Computed values

a-InGaZnO (In:Ga:Zn = 3:2:1), O vacancy holding one H (charge 0; with one electron trapped on metals) by LAK on r2SCAN geometries (remark: not checked against measurements; a learned potential made the glass; such forms are almost never the stable ones; most sites may ionize in a larger cell; some sites have a separate and much higher structure than the next lower charge's) → square root of the second central moment of the full In, Ga and H EPR hyperfine pattern (mean over 14 sites) 236.1 mT, total In, Ga and H hyperfine broadening of the ESR signal (1σ), lowest of 14 sites 65.7 mT, second-moment width √M2 of the whole EPR spectrum from In, Ga and H hyperfine couplings (highest of 14 sites) 544.7 mT, 1σ variation in the total rms hyperfine broadening of the ESR spectrum by In, Ga and H nuclei over 14 sites 155.6 mT
amorphous In-Ga oxide (In:Ga = 1:2), O vacancy with one H 3.7 Å away (charge 0; as H on metal; the missing O was bonded to 3 Ga; the metals nearest to the vacant site are Ga at 1.7 Å, In at 2.2 Å, In at 2.3 Å, In at 3.0 Å and Ga at 3.4 Å) by HSE06 on r2SCAN geometries (remark: not checked against measurements; a learned potential made the glass; this form is never the stable one in HSE06) → rms EPR linewidth ΔB_rms (whole pattern, In, Ga and H hyperfine structure) 91.7 mT, root-mean-square width of the entire electron spin resonance spectrum arising from indium, gallium and hydrogen hyperfine interactions (neglecting the nucleus that broadens it most) 46.0 mT, spin PR (fraction of the ~180-atom supercell) 0.037
a-InGaZnO (In:Ga:Zn = 1:3:6), O vacancy holding one H (charge 0; as H on metal; the missing O was bonded to 1 Ga and 3 Zn; nearest metals Zn at 1.6 Å, Ga at 1.8 Å, Zn at 2.2 Å, Zn at 2.7 Å and Zn at 3.5 Å) by LAK on r2SCAN geometries (remark: not checked against measurements; a learned potential made the glass; this form is never the stable one in HSE06) → rms EPR linewidth ΔB_rms (whole pattern, In, Ga and H hyperfine structure) 63.3 mT, root-mean-square width of the entire electron spin resonance spectrum arising from indium, gallium and hydrogen hyperfine interactions (neglecting the nucleus that broadens it most) 18.6 mT, spin PR (fraction of the ~150-atom supercell) 0.047
a-InGaZnO (In:Ga:Zn = 1:2:1), O vacancy (charge +1) by LAK on r2SCAN geometries (remark: not checked against measurements; a learned potential made the glass; such forms are almost never the stable ones; some sites may ionize in a larger cell; some sites aren't minima in HSE06) → square root of the second central moment of the full In, Ga and H EPR hyperfine pattern (mean over 34 sites) 190.3 mT, total In, Ga and H hyperfine broadening of the ESR signal (1σ), lowest of 34 sites 18.8 mT, second-moment width √M2 of the whole EPR spectrum from In, Ga and H hyperfine couplings (highest of 34 sites) 740.3 mT, 1σ variation in the total rms hyperfine broadening of the ESR spectrum by In, Ga and H nuclei over 34 sites 186.0 mT
amorphous InGaZnO4 of low density (4.75 g/cm³), O vacancy holding one H (charge 0; as H on metal; the missing O was bonded to 2 In and 1 Zn; nearest metals In at 2.1 Å, Zn at 2.2 Å, In at 2.4 Å, Ga at 3.1 Å and Ga at 3.8 Å) by HSE06 on r2SCAN geometries (remark: not checked against measurements; a learned potential made the glass; it may ionize in a larger cell; this form is never the stable one in HSE06) → rms EPR linewidth ΔB_rms (whole pattern, In, Ga and H hyperfine structure) 740.4 mT, root-mean-square width of the entire electron spin resonance spectrum arising from indium, gallium and hydrogen hyperfine interactions (neglecting the nucleus that broadens it most) 38.4 mT, spin PR (fraction of the ~170-atom supercell) 0.021
In-Zn-O in the amorphous phase (In:Zn at. ratio 1:1), O vacancy holding one H (charge 0; as H on metal; the missing O was bonded to 2 In and 1 Zn; nearest metals Zn at 1.9 Å, In at 2.1 Å, In at 2.9 Å, In at 3.2 Å and In at 3.4 Å) by r2SCAN meta-GGA (remark: not checked against measurements; a learned potential made the glass; it may ionize in a larger cell; this form is never the stable one in HSE06) → rms EPR linewidth ΔB_rms (whole pattern, In, Ga and H hyperfine structure) 726.1 mT, root-mean-square width of the entire electron spin resonance spectrum arising from indium, gallium and hydrogen hyperfine interactions (neglecting the nucleus that broadens it most) 23.7 mT, spin PR (fraction of the ~160-atom supercell) 0.030
In-Zn-O in the amorphous phase (In:Zn at. ratio 1:3), O vacancy holding one H (charge 0; as H on metal; the missing O was bonded to 4 Zn; nearest metals Zn at 1.9 Å, Zn at 2.1 Å, Zn at 2.1 Å, Zn at 2.7 Å and Zn at 3.3 Å) by HSE06 on r2SCAN geometries (remark: not checked against measurements; a learned potential made the glass; the structure isn't a minimum in HSE06; it may ionize in a larger cell; this form is never the stable one in HSE06) → rms EPR linewidth ΔB_rms (whole pattern, In, Ga and H hyperfine structure) 13.7 mT, root-mean-square width of the entire electron spin resonance spectrum arising from indium, gallium and hydrogen hyperfine interactions (neglecting the nucleus that broadens it most) 7.9 mT, spin PR (fraction of the ~150-atom supercell) 0.049
a-InGaZnO (In:Ga:Zn = 1:1:2), O vacancy with one H 3.4 Å away (charge 0; as H on metal; the missing O was bonded to 1 Ga and 3 Zn; the metals nearest to the vacant site are Zn at 1.8 Å, Ga at 1.8 Å, Zn at 2.9 Å, Zn at 3.4 Å and Zn at 3.4 Å) by r2SCAN meta-GGA (remark: not checked against measurements; a learned potential made the glass; this form is never the stable one in HSE06) → rms EPR linewidth ΔB_rms (whole pattern, In, Ga and H hyperfine structure) 37.3 mT, root-mean-square width of the entire electron spin resonance spectrum arising from indium, gallium and hydrogen hyperfine interactions (neglecting the nucleus that broadens it most) 7.1 mT, spin PR (fraction of the ~160-atom supercell) 0.047
a-InGaZnO (In:Ga:Zn = 1:4:1), O vacancy holding one H (charge 0; as H on metal; the missing O was bonded to 2 Ga and 1 Zn; nearest metals Ga at 1.8 Å, Ga at 1.9 Å, Zn at 2.1 Å, Zn at 3.5 Å and In at 3.7 Å) by HSE06 on r2SCAN geometries (remark: not checked against measurements; a learned potential made the glass; it may ionize in a larger cell; this form is never the stable one in HSE06) → rms EPR linewidth ΔB_rms (whole pattern, In, Ga and H hyperfine structure) 124.3 mT, root-mean-square width of the entire electron spin resonance spectrum arising from indium, gallium and hydrogen hyperfine interactions (neglecting the nucleus that broadens it most) 50.7 mT, spin PR (fraction of the ~170-atom supercell) 0.029
amorphous In-Ga-Zn oxide (In:Ga:Zn = 2:3:1), O vacancy holding one H (charge 0; as H on metal; the missing O was bonded to 1 In and 2 Ga; nearest metals Ga at 1.7 Å, In at 2.2 Å, Ga at 2.4 Å, Ga at 3.4 Å and Ga at 3.8 Å) by LAK on r2SCAN geometries (remark: not checked against measurements; a learned potential made the glass; this form is never the stable one in HSE06) → rms EPR linewidth ΔB_rms (whole pattern, In, Ga and H hyperfine structure) 101.9 mT, root-mean-square width of the entire electron spin resonance spectrum arising from indium, gallium and hydrogen hyperfine interactions (neglecting the nucleus that broadens it most) 71.2 mT, spin PR (fraction of the ~170-atom supercell) 0.043
a-InGaZnO (In:Ga:Zn = 1:3:2), O vacancy with one H 4.2 Å away (charge 0; as H on metal; the missing O was bonded to 2 In and 1 Ga; the metals nearest to the vacant site are Ga at 1.9 Å, Zn at 1.9 Å, Zn at 2.3 Å, In at 3.1 Å and Ga at 3.8 Å) by r2SCAN meta-GGA (remark: not checked against measurements; a learned potential made the glass; this form is never the stable one in HSE06) → rms EPR linewidth ΔB_rms (whole pattern, In, Ga and H hyperfine structure) 26.5 mT, root-mean-square width of the entire electron spin resonance spectrum arising from indium, gallium and hydrogen hyperfine interactions (neglecting the nucleus that broadens it most) 10.7 mT, spin PR (fraction of the ~170-atom supercell) 0.050